DFT results

formula	symmetry	method	mean hole effective mass mh* [m_0]
GeClF3	No. 160	r2SCAN+rVV10, averaged at 300 K	14.03
Li2SnF6	No. 162	r2SCAN+rVV10, averaged at 300 K	11.06
PbHgF6	No. 148	r2SCAN+rVV10, averaged at 300 K	2.59
NaTaTe2	P63/mmc	r2SCAN+rVV10, averaged at 300 K	0.59
Li2PbF6	P-31m	r2SCAN+rVV10, averaged at 300 K	7.77
kyawthuite (BiSbO4)	No. 15	r2SCAN+D4, averaged at 300 K	2.89
HgThV2O8	No. 119	r2SCAN+rVV10, averaged at 300 K	7.81
PbInF7	No. 2	r2SCAN+rVV10, averaged at 300 K	29.64
HgAl2O(BO3)2	No. 155	r2SCAN+rVV10, averaged at 300 K	4.68
NaInGeO4	Pnma	r2SCAN+rVV10, averaged at 300 K	3.81
rhombohedral BiAlO3	-	r2SCAN+D4, averaged at 300 K	2.47
Pb2MgWO6	No. 225	r2SCAN+rVV10, averaged at 300 K	0.52
KIF6	No. 148	r2SCAN, averaged at 300 K	6.76
Rb2SiCl6	Fm-3m	r2SCAN+rVV10, averaged at 300 K	2.12
CsSn2O2F5	No. 65	r2SCAN+rVV10, averaged at 300 K	9.64
Na2SnCl6	R3	r2SCAN+rVV10, averaged at 300 K	14.87